Calculated properties

reactant complex of the gas-phase ligand exchange AlHCl2 + AlH3 → AlH2Cl + AlH2Cl, total electron spin 0; ωB97X-D3(BJ); aluminum–chlorine distance for the bond that the reaction forms 3.99 angstrom; Mayer bond order for the aluminum–chlorine bond established in the course of the reaction 0.00
the transition state of the gas-phase insertion AlCl3 + GeH2 → Al(GeH2Cl)Cl2, singlet path, step 2 of 2; ωB97X-D3(BJ); Al-Cl internuclear distance for the bond broken in going from reactants to products 3.10 angstrom; MBO of the Al–Cl bond that breaks in the reaction 0.16; aluminum–germanium distance for the bond that the reaction forms 2.40 angstrom; Mayer bond order for the aluminum–germanium bond established in the course of the reaction 0.91; germanium–chlorine distance for the bond that the reaction forms 2.21 angstrom; Mayer bond order for the germanium–chlorine bond established in the course of the reaction 0.89
an intermediate of the gas-phase ligand exchange NiCl2 + AlI3 → NiClI + AlClI2, triplet, with both the old and the new bonds; ωB97X-V; aluminum–chlorine distance for the bond that the reaction forms 2.20 angstrom; Mayer bond order for the aluminum–chlorine bond established in the course of the reaction 0.84
the product complex of the gas-phase ligand exchange W(CH3)3Cl3 + Al(CH3)3 → W(CH3)4Cl2 + Al(CH3)2Cl, singlet; ωB97X-D3(BJ); aluminum–chlorine distance for the bond that the reaction forms 2.27 angstrom; Mayer bond order for the aluminum–chlorine bond established in the course of the reaction 0.66
protonolysis reaction AlCl2F(g) + HF(g) → AlClF2(g) + HCl(g); ωB97X-D3(BJ); distance between the Al and Cl atoms of the reacting bond in the first reactant 2.06 angstrom; Mayer bond order of the reacting Al-Cl bond in the first reactant 1.27; Hirshfeld charge q_Al in reactant 1 0.64 e; second reactant's reacting H–F bond length 0.93 angstrom; H-F Mayer BO (reacting bond, reactant 2) 0.97